compound  system  theory  remark  quadrupole coupling C_Q of ¹⁷O [MHz]
InGaZnO4 in the amorphous state  O atom (bonded to 2 In, 1 Ga and 1 Zn; 2.90 Å from the defect) at interstitial H (charge -1; as H on metal; nearest metals Zn at 1.7 Å, In at 1.8 Å, Ga at 2.9 Å, Zn at 3.0 Å and In at 3.2 Å)  HSE06 on r²SCAN geometries  such values missed their lab check; a learned potential made the glass; usually not the lowest form at this charge; includes a lasting rearrangement of the glass  -2.59